Relaxed structures from a DFT study of the reaction Ta(CH3)3Cl2* → Ta(CH3)2Cl2* + CH3* on Al-terminated Al3Ta(110) precovered with 5.0 C2H5 per nm²

They can include metastable forms and reference structures, such as a clean host or a free molecule. Learned potentials proposed many of the starting structures, and made any amorphous part.

A slab (Al66C14H35Ta18), relaxed in rev-vdW-DF2 with the first 48 atoms held:
133
Lattice="10.8783 0 0 -2.7196 12.8247 0 0 0 30" pbc="T T F"
Al 1.36 2.138 6
Al 4.079 2.138 6
Al 6.799 2.138 6
Al 9.518 2.138 6
Al -1.36 6.412 6
Al 1.36 6.412 6
Al 4.079 6.412 6
Al 6.799 6.412 6
Al -1.36 10.687 6
Al 1.36 10.687 6
Al 4.079 10.687 6
Al 6.799 10.687 6
Al 0 0 7.36
Ta 2.72 0 7.36
Al 5.439 0 7.36
Ta 8.159 0 7.36
Ta 0 4.275 7.36
Al 2.72 4.275 7.36
Ta 5.439 4.275 7.36
Al 8.159 4.275 7.36
Al 0 8.55 7.36
Ta 2.72 8.55 7.36
Al 5.439 8.55 7.36
Ta 8.159 8.55 7.36
Al 1.36 2.138 8.72
Al 4.079 2.138 8.72
Al 6.799 2.138 8.72
Al 9.518 2.138 8.72
Al -1.36 6.412 8.72
Al 1.36 6.412 8.72
Al 4.079 6.412 8.72
Al 6.799 6.412 8.72
Al -1.36 10.687 8.72
Al 1.36 10.687 8.72
Al 4.079 10.687 8.72
Al 6.799 10.687 8.72
Ta 0 0 10.079
Al 2.72 0 10.079
Ta 5.439 0 10.079
Al 8.159 0 10.079
Al 0 4.275 10.079
Ta 2.72 4.275 10.079
Al 5.439 4.275 10.079
Ta 8.159 4.275 10.079
Ta 0 8.55 10.079
Al 2.72 8.55 10.079
Ta 5.439 8.55 10.079
Al 8.159 8.55 10.079
Al 1.377 2.136 11.368
Al 6.803 2.134 11.357
Al 1.369 6.418 11.365
Al 6.811 6.411 11.369
Al 4.071 10.675 11.406
Al 6.777 10.682 11.383
Al 4.088 2.131 11.496
Al 9.531 2.14 11.475
Al -1.347 6.43 11.508
Al 4.074 6.397 11.488
Al -1.389 10.7 11.48
Al 1.346 10.688 11.479
Ta 2.692 0.013 12.729
Ta 8.134 0.025 12.709
Ta 0.063 4.276 12.743
Ta 5.502 4.27 12.741
Ta 2.706 8.545 12.736
Ta 8.106 8.571 12.755
Al 5.395 8.458 12.948
Al 10.838 0.011 12.971
Al 2.793 4.265 13.008
Al 8.235 4.285 13.011
Al 2.694 12.808 13.019
Al -0.037 8.636 13.094
Al 6.819 2.145 13.941
Al 1.373 6.436 13.941
Al 1.395 2.126 13.954
Al 6.826 6.415 13.96
Al 6.71 10.653 14.03
Al 4.096 10.624 14.072
Al 9.549 2.17 14.327
Al 1.369 10.748 14.325
Al -1.426 10.755 14.308
Al 4.103 2.12 14.35
Al 4.092 6.339 14.365
Al -1.338 6.386 14.361
C 5.37 10.657 15.842
H 6.317 11.203 16.066
H 8.169 12.026 16.146
C -1.844 11.338 16.221
H 4.654 11.444 16.164
C 9.551 2.015 16.345
H 5.944 8.617 16.35
C 1.589 10.662 16.349
C 4.191 1.945 16.362
H 2.225 4.658 16.382
C 3.994 5.952 16.353
C 9.456 6.295 16.379
H 2.266 8.581 16.376
H 4.711 5.125 16.507
H -1.014 11.995 16.532
H 3.736 0.966 16.596
H 9.227 0.987 16.593
H 7.745 4.943 16.637
H 2.55 11.132 16.629
H 6.259 1.273 16.653
H 8.741 2.677 16.704
H -0.664 5.561 16.702
H 7.312 6.665 16.684
H 0.545 8.768 16.675
H 4.252 9.002 16.698
C 5.271 9.409 16.715
H 0.803 1.682 16.757
H 3.509 2.707 16.781
H 6.046 3.033 16.788
H 0.308 3.387 16.825
H 1.871 6.354 16.764
H -1.092 7.276 16.764
H 0.817 11.288 16.822
C 2.619 5.551 16.895
H 4.391 6.81 16.919
C 1.526 9.227 16.875
H 8.087 9.469 16.885
C 5.571 2.061 17.012
C 8.092 5.934 16.974
C -0.018 2.36 17.057
C -2.105 10.246 17.261
H -1.175 9.732 17.54
H 5.536 9.618 17.764
H 2.643 5.32 17.975
H 1.704 9.164 17.964
H 5.533 1.969 18.112
H 8.103 5.917 18.078
H -0.103 2.283 18.155
H 8.337 10.652 18.19
